Calculated properties

amorphous SiO2 with one OH group to six Si (modelled as Si36O75H6), reaction Si-OH + H2O → Si-OH + H2O of one molecule with one Si-OH bond, at one 1.62 Å bond picked as typical, with the attacked Si bonded to 4 O, and the leaving O to 1 H and 1 Si at an angle of 118° to the bond | PBE0-D3(BJ) on r²SCAN+rVV10 geometries (remark: the same calculation in r2SCAN+rVV10 missed its lab check on reaction energies; the glass is a bond-switching model; an exchange, so it measures only a rearrangement of the glass) | ΔEr (free gas + empty glass → reacted glass + free gaseous byproduct, < 0 if favorable) -0.01 eV